Calculated properties

Compound, Symmetry, Case, Method, Remark, Work function [eV]
(11-20)-oriented Al2CuTi surface, "R-3m, no. 166", 7.1 Å film, DFT-LDA, -, 4.00
(100)-oriented WZr2Si2 surface, "P4/mbm, no. 127", 10.0 Å film, DFT (PBEsol), -, 3.97
CoBaSi2, -, "(100)-oriented film, about 10 Å thick (on the ordered crystal's own axes), with Ca for the outermost Ba", HISS, -, 3.70
YRh2Sn, I4/mmm, "(100) surface, 8.9 Å film", DFT-LDA, -, 3.87
MnScSi, -, "(100)-oriented film, about 8 Å thick (on the ordered crystal's own axes)", rVV10, -, 4.17
(110)-oriented Pt3Rh5 surface, "P4/mmm, no. 123", 5.7 Å film, optB88-vdW, -, 5.54
Hf3Si, -, "(111)-oriented film, about 7 Å thick, with Ni for the outermost Hf", r2SCAN meta-GGA, -, 4.64
(110)-oriented Cr4Mo3 surface, "I4/mmm, no. 139", 6.3 Å film, r2SCAN meta-GGA, -, 4.74
PtTaSe5, "Cmcm, no. 63", "2D slab, 2 layers", N12-SX, -, 5.50
(110)-oriented SnNbTi2 surface, "Ama2, no. 40", 6.4 Å film, HSE06 hybrid DFT, -, 3.79
PtIr2, -, "(010)-oriented film, about 12 Å thick", r2SCAN meta-GGA, -, 5.71
(100)-oriented Ni2PtCo surface, "I-4m2, no. 119", 9.0 Å film, DFT (PBEsol), -, 5.15
(10-10)-oriented Al3ZnLa3Si2 surface, "P-62m, no. 189", 6.2 Å film, HSE06 hybrid DFT, -, 2.50
(001)-oriented In5Ir2 surface, "C2/c, no. 15", 11.4 Å film, BEEF-vdW, -, 4.25
(10-10)-oriented ZnRh2Y3Mg3 surface, "P-62m, no. 189", 6.4 Å film, r2SCAN meta-GGA, -, 3.16
(100)-oriented ZnAuSrSi2 surface, "I-4m2, no. 119", 6.4 Å film, HSE06 hybrid DFT, -, 3.76
(10-10)-oriented Zr2Hf surface, "P6/mmm, no. 191", 12.9 Å film, rMS-RPBEl, -, 3.05
KCeSe4, P4/nbm, "(100) surface, 9.4 Å film", EV93, -, 3.39
(010)-oriented Nb3Ta10 surface, "P-1, no. 2", 10.8 Å film, DFT (PBEsol), -, 3.96
MoTaS2Se2, "Pmc21, no. 26", "2D slab, 2 layers", rVV10, doubtful, 5.83
Ni4Cu4Zn, I4/mmm, "(001) surface, 5.3 Å film", vdW-DF3-opt1, -, 5.17
(100)-oriented Ru2CaC2 surface, "I4/mmm, no. 139", 5.7 Å film, HSE06 hybrid DFT, -, 4.40
Hf3Te2, "I4/mmm, no. 139", "2D slab, 1 layer", r²SCAN+rVV10, -, 4.05
(110)-oriented Al2ZnTi3 surface, "P4/mmm, no. 123", 7.9 Å film, r2SCAN meta-GGA, -, 3.99